Calculated properties

Crystal, Symmetry, Method, Result
La3Pt6Cu2Au, "C2/m, #12", DFT-PBEsol, mean distance from Au to its 12 nearest neighbours 2.967 Å; mean distance from Cu to its 12 nearest neighbours 2.945 Å
CuAu2Ag6Sn3, "C2/m, #12", DFT-PBEsol, mean distance from Au to its 12 nearest neighbours 2.946 Å; mean distance from Cu to its 12 nearest neighbours 2.905 Å
NbAg2Au2, "Cm, #8", DFT (r2SCAN), mean distance from Au to its 12 nearest neighbours 2.907 Å; mean distance from Ag to its 12 nearest neighbours 2.910 Å
Ta3Ag2Au, C2/m, DFT-PBEsol, mean distance from Au to its 12 nearest neighbours 2.882 Å; mean distance from Ag to its 12 nearest neighbours 2.882 Å
CuAu7Ag2, "C2, #5", DFT (r2SCAN), mean distance from Au to its 12 nearest neighbours 2.883 Å; mean distance from Cu to its 12 nearest neighbours 2.865 Å
Au3Cu2, "C2/m, #12", DFT (r2SCAN), mean distance from Au to its 12 nearest neighbours 2.797 Å
NbAg3Au, "Cm, #8", DFT (r2SCAN), mean distance from Au to its 12 nearest neighbours 2.905 Å; mean distance from Ag to its 12 nearest neighbours 2.907 Å
Cu3AuAg8, "C2/m, #12", DFT (r2SCAN), mean distance from Au to its 12 nearest neighbours 2.848 Å; mean distance from Cu to its 12 nearest neighbours 2.811 Å